When the nickel vanadium oxide NiVO₄ [C2/m, no. 12] is calculated with DFT-LDA, the magnetization M is 0.10 Bohr magnetons per atom. We ran r²SCAN+rVV10 on the niobium tungsten rhenium sulfide Nb₂WReS₈ [Pmm2, no. 25] (Pmm2 order with 0% unlike pairs) and found that its cell volume per atom is 18.6 Å³/atom. When the zirconium aluminum oxide Zr₃AlO [Cmcm, no. 63] (+0.5% biaxial strain in the (001) plane) is calculated with HSE12, the calculated bandgap energy is 0.00 eV. When the indium gallium telluride InGa₂Te₃ [C2/m, no. 12] is calculated with r²SCAN+D3(BJ), the calculated lowest direct bandgap is 1.271 eV. When the Pd-Cd compound Pd₈Cd [I4/mmm, no. 139] is calculated with GGA-PBEsol, the near-Fermi-level density of states (DOS, window half-width ≈ 0.2 eV) is 1.359 states/eV per atom. When the manganese nickel arsenide MnNi₂As [P4/mmm, no. 123] (-2.4% biaxial strain in the (001) plane) is calculated with GGA-PBEsol, the near-Fermi-level density of states (DOS, window half-width ≈ 0.4 eV) is 0.584 states/eV per atom, the highest spin magnetic moment among all atomic sites is 2.709 μ_B, the total energy per atom referenced to zero strain is 11.58 meV per atom and the average in-plane stress (tensile positive) is -6.920 GPa. We ran PET-OMat-S (machine-learned potential) on ZnMgSSe [P2/m, no. 10] and found that its cell volume per atom is 18.8 Å³/atom. When In3NAs2 [Imm2] is calculated with r2SCAN meta-GGA, the unit-cell parameter a is 4.041 Å, the b lattice parameter is 12.26 Å, the cell length c is 5.680 Å, the crystallographic density Dx is 5.998 g/cc and the average nearest-neighbour interatomic distance is 2.338 Å. When the zinc titanium fluoride ZnTiF₆ [P-31c, no. 163] is calculated with OFR2, the calculated lowest direct bandgap is 4.203 eV. When the zirconium platinum nickel germanide Zr₃Pt₂NiGe₃ [P3m1, no. 156] is calculated with GGA-PBEsol, the bulk modulus B0 is 155 GPa. We ran HSE06 hybrid DFT on the strontium copper germanide SrCuGe₃ [I4mm, no. 107] and found that its lowest zone-center optical phonon frequency (negative if imaginary) is 93.64 cm-1. When chalcopyrite InAgSe₂ (+1.6% uniaxial strain along [001]) is calculated with GGA-PBEsol, the total energy per atom referenced to zero strain is 0.490 meV per atom and the σ_uniaxial (tensile > 0) is 0.395 GPa. When the Ba-Bi compound BaBi [P6₃/mmc, no. 194] is calculated with MACE-MPA-0 (machine-learned potential), the cell volume per atom is 46.2 Å³/atom. When SiPd₂ [I4/mmm, no. 139] is calculated with SevenNet-0 (machine-learned potential) (remark: doubtful: it relaxed to a cell whose proportions differ from the given one's by over 8%), the VRH shear modulus G is 19.56 GPa, the Young's modulus (Voigt–Reuss–Hill average) is 56.37 GPa, the elastic tensor component C11 is 181.5 GPa, the elastic tensor component C12 is 158.1 GPa, the elastic tensor component C13 is 144.5 GPa and the elastic tensor component C33 is 182.7 GPa. We ran GGA-PBEsol on the manganese ruthenium rhodium germanide MnRuRhGe [F-43m, no. 216] (-3% biaxial strain in the (001) plane) and found that its magnetization M is 1.00 Bohr magnetons per atom. When Tl2RbAsF6 [Fm-3m] is calculated with DFT-LDA, the electron band mass is 0.76 m_0. We ran PET-OMat-S (machine-learned potential) on the magnesium cadmium cobalt oxide MgCdCo₂O₄ [Cmmm, no. 65] (remark: without LO-TO splitting) and found that its ω_max(Γ) is 530 cm-1. When CdPbSTe [I-4m2, no. 119] is calculated with GGA-PBEsol, the formation energy per atom is -0.33 eV/atom. We ran MACE-MPA-0+D3(BJ) (machine-learned potential) on the lithium zirconium rhodium silicide LiZrRhSi [F-43m, no. 216] and found that its formation energy per atom is -0.86 eV/atom. We ran GGA-PBEsol on the tantalum manganese phosphide TaMn₂P₂ [I4/mmm, no. 139] and found that its crystallographic density Dx is 9.567 g/cc, its average nearest-neighbour interatomic distance is 2.304 Å, its unit-cell parameter a is 3.731 Å, its cell length c is 8.799 Å and its mean Ta-site bond distance (CN = 16) is 2.871 Å. When Ga₆Se₃S₂ [R-3m, no. 166] is calculated with DFT-LDA, the calculated bandgap energy is 0.00 eV. When B19 WIr [Pmma] (+3.38% shear strain between [001] and [100]) is calculated with SCAN, the near-Fermi-level density of states (DOS, window half-width ≈ 0.2 eV) is 0.571 states/eV per atom and the average vF is 5.590 10⁵ m/s. We ran SCAN+rVV10 on the Ni-Cu-In compound Ni₂CuIn [P4/mmm, no. 123] (remark: doubtful) and found that its average vF is 4.074 10⁵ m/s. When the Ru-Rh-Co-Al compound RuRhCo₂Al₄ [I4/mmm, no. 139] (+1.5% biaxial strain in the (001) plane, other dimensions held) is calculated with optB88-vdW, the near-Fermi-level density of states (DOS, window half-width ≈ 0.2 eV) is 0.300 states/eV per atom.